Simulation summary

Cu2ZnGe5P8 [P-4]; r²SCAN+rVV10; bulk modulus B<sub>0</sub> 92 GPa